According to DFT-PBEsol, CaPt3Si (I4mm) has a C33 of 275.3 GPa, a C44 of 58.28 GPa, an isotropic Poisson ratio (VRH) of 0.333, a longitudinal wave velocity of the polycrystalline aggregate of 4.384 km s⁻¹, a polycrystalline shear wave velocity of 2.193 km s⁻¹ and a Debye temperature (elastic) of 282.3 K.
According to DFT-r2SCAN, Ti2PtGe2 (P4/mbm) has a C33 of 199.2 GPa, a C44 of 93.86 GPa, an isotropic Poisson ratio (VRH) of 0.291, a longitudinal wave velocity of the polycrystalline aggregate of 5.377 km s⁻¹, a polycrystalline shear wave velocity of 2.919 km s⁻¹ and a Debye temperature (elastic) of 387.1 K.
At the DFT-PBEsol level, Li2CaAg2As2 (R-3m) shows a C33 of 86.64 GPa, a C44 of 23.49 GPa, an isotropic Poisson ratio (VRH) of 0.270, a longitudinal wave velocity of the polycrystalline aggregate of 4.244 km s⁻¹, a polycrystalline shear wave velocity of 2.384 km s⁻¹ and a Debye temperature (elastic) of 300.7 K.
According to DFT-PBEsol, Ge3C (R-3m) has a C33 of 223.0 GPa, a C44 of 52.44 GPa, an isotropic Poisson ratio (VRH) of 0.256, an empirical-model Hv of 8.161 GPa, a longitudinal wave velocity of the polycrystalline aggregate of 5.445 km s⁻¹ and a polycrystalline shear wave velocity of 3.119 km s⁻¹.
At the DFT-r2SCAN level, Ba3Si2GeO9 (R-3m) shows a C33 of 391.6 GPa, a C44 of 68.86 GPa, an isotropic Poisson ratio (VRH) of 0.240, a longitudinal wave velocity of the polycrystalline aggregate of 6.468 km s⁻¹, a polycrystalline shear wave velocity of 3.784 km s⁻¹ and a Debye temperature (elastic) of 542.9 K.
According to DFT-PBEsol, LaZnNiGe2 (I-4m2) has a C33 of 167.9 GPa, a C44 of 39.57 GPa, an isotropic Poisson ratio (VRH) of 0.301, a longitudinal wave velocity of the polycrystalline aggregate of 4.720 km s⁻¹, a polycrystalline shear wave velocity of 2.518 km s⁻¹ and a Debye temperature (elastic) of 321.4 K.
At the DFT-PBEsol level, Li2InGaS4 (I-4) shows a C33 of 60.90 GPa, a C44 of 28.69 GPa, an isotropic Poisson ratio (VRH) of 0.311, a longitudinal wave velocity of the polycrystalline aggregate of 4.590 km s⁻¹, a polycrystalline shear wave velocity of 2.402 km s⁻¹ and a Debye temperature (elastic) of 289.8 K.
At the DFT-PBEsol level, Ti3SnC (P4/mbm) shows a C33 of 220.9 GPa, a C44 of 38.82 GPa, an isotropic Poisson ratio (VRH) of 0.353, a longitudinal wave velocity of the polycrystalline aggregate of 6.148 km s⁻¹, a polycrystalline shear wave velocity of 2.932 km s⁻¹ and a Debye temperature (elastic) of 400.1 K.
At the DFT-HSE06 level, TiTaCo2Al4 (P4mm) shows a C33 of 241.2 GPa, a C44 of 71.59 GPa and an isotropic Poisson ratio (VRH) of 0.241.
According to DFT-PBEsol, Zr2Si2TeSe (P4mm) has a C33 of 82.33 GPa, a C44 of 68.13 GPa and an isotropic Poisson ratio (VRH) of 0.199.
According to DFT-PBEsol, Li2BeGeSe4 (I-4) has a C33 of 50.98 GPa, a C44 of 28.90 GPa, a Γ-point frequency of the computational cell's topmost phonon branch of 497.4 cm^-1, an isotropic Poisson ratio (VRH) of 0.313, a longitudinal wave velocity of the polycrystalline aggregate of 4.069 km s⁻¹ and a polycrystalline shear wave velocity of 2.125 km s⁻¹.
According to DFT-PBEsol, strontium zincate (SrZnO2) (P3_121) has a C33 of 131.9 GPa, a C44 of 32.52 GPa, a Γ-point frequency of the computational cell's topmost phonon branch of 624.7 cm^-1, an isotropic Poisson ratio (VRH) of 0.362, a longitudinal wave velocity of the polycrystalline aggregate of 5.251 km s⁻¹ and a polycrystalline shear wave velocity of 2.439 km s⁻¹.
According to DFT-PBEsol, Sc3Ru2PdIn3 (P-62m) has a C33 of 121.6 GPa, a C44 of 50.41 GPa, an isotropic Poisson ratio (VRH) of 0.395, a longitudinal wave velocity of the polycrystalline aggregate of 4.421 km s⁻¹, a polycrystalline shear wave velocity of 1.844 km s⁻¹ and a Debye temperature (elastic) of 235.0 K.
According to DFT-PBEsol, Hf3Ti4C7 (R-3m) has a C33 of 473.8 GPa, a C44 of 193.5 GPa and an isotropic Poisson ratio (VRH) of 0.212.
At the DFT-r2SCAN level, MgLi2SiSe4 (I-42m) shows a C33 of 47.49 GPa, a C44 of 20.00 GPa, a Γ-point frequency of the computational cell's topmost phonon branch of 446.5 cm^-1, an isotropic Poisson ratio (VRH) of 0.308, a longitudinal wave velocity of the polycrystalline aggregate of 4.266 km s⁻¹ and a polycrystalline shear wave velocity of 2.248 km s⁻¹.
At the DFT-PBEsol level, ordered Ta1.5Nb0.5Mn (P4/mmm) shows a C33 of 325.4 GPa, a C44 of 81.69 GPa, an isotropic Poisson ratio (VRH) of 0.339, a longitudinal wave velocity of the polycrystalline aggregate of 5.009 km s⁻¹, a polycrystalline shear wave velocity of 2.471 km s⁻¹ and a Debye temperature (elastic) of 333.9 K.
According to DFT-PBEsol, Sc3InN2 (P63/mmc) has a C33 of 251.1 GPa, a C44 of 80.22 GPa and an isotropic Poisson ratio (VRH) of 0.212.
At the DFT-PBEsol level, potassium pentafluoromanganate(III) (K2MnF5) (P4/mmm) (remark: not the ground state; doubtful: two programs disagree under PBEsol) shows a C33 of 86.70 GPa and an isotropic Poisson ratio (VRH) of 0.330.
According to DFT-PBEsol, Y2Pt4InGa (P-3m1) has a C33 of 195.8 GPa, a C44 of 50.61 GPa and an isotropic Poisson ratio (VRH) of 0.367.
According to DFT-PBEsol, Ta8Pt (I4/mmm) has a C33 of 304.3 GPa, a C44 of 85.51 GPa, an isotropic Poisson ratio (VRH) of 0.335, a longitudinal wave velocity of the polycrystalline aggregate of 4.350 km s⁻¹, a polycrystalline shear wave velocity of 2.165 km s⁻¹ and a Debye temperature (elastic) of 279.8 K.
At the DFT-PBEsol level, Ti3W4 (R-3m) shows a C33 of 312.9 GPa, a C44 of 83.32 GPa, an isotropic Poisson ratio (VRH) of 0.335, a longitudinal wave velocity of the polycrystalline aggregate of 4.987 km s⁻¹, a polycrystalline shear wave velocity of 2.487 km s⁻¹ and a Debye temperature (elastic) of 331.9 K.
According to DFT-PBEsol, HfZrCN (P3m1) has a C33 of 526.2 GPa, a C44 of 120.7 GPa, an isotropic Poisson ratio (VRH) of 0.248, a longitudinal wave velocity of the polycrystalline aggregate of 6.647 km s⁻¹, a polycrystalline shear wave velocity of 3.847 km s⁻¹ and a Debye temperature (elastic) of 554.4 K.
At the DFT-PBEsol level, Sc4AgCu2Ga (R-3m) shows a C33 of 169.4 GPa, a C44 of 35.76 GPa, an isotropic Poisson ratio (VRH) of 0.314, a longitudinal wave velocity of the polycrystalline aggregate of 5.095 km s⁻¹, a polycrystalline shear wave velocity of 2.652 km s⁻¹ and a Debye temperature (elastic) of 338.9 K.
According to DFT-PBEsol, Pt2Pd3Cu (P4/mmm) has a C33 of 258.4 GPa, a C44 of 93.61 GPa, an isotropic Poisson ratio (VRH) of 0.366, a longitudinal wave velocity of the polycrystalline aggregate of 4.560 km s⁻¹, a polycrystalline shear wave velocity of 2.096 km s⁻¹ and a Debye temperature (elastic) of 290.6 K.